First-principles data

## c-Si, complex of a selenium substitutional and an antimony substitutional, charge 0, spin 1/2, about C3v symmetry, nucleus: Si with 4 Si at 2.35 to 2.36 Å, 3.86 Å from the atom with the most spin, mean of 3 alike
HSE06 results
remark: probably depends on the cell's size; the isotropic part lacks core polarization
isotropic HFCC of ²⁹Si: -14.6 MHz
anisotropic HF interaction constant b for ²⁹Si (defined by A∥ = a + 2b): -0.79 MHz

## 4H-CSi, substitutional calcium on the silicon site, 4H polytype, charge 0, spin 1, on the quasi-cubic site of Si, about Cs symmetry, nucleus: Si with 4 C at 1.86 to 1.91 Å, 1.86 Å from the atom with the most spin, mean of 4 alike
r2SCAN on HSE06 geometries results
remark: the isotropic part lacks core polarization
isotropic HFCC of ²⁹Si: 13.1 MHz
anisotropic HF interaction constant b for ²⁹Si (defined by A∥ = a + 2b): 0.30 MHz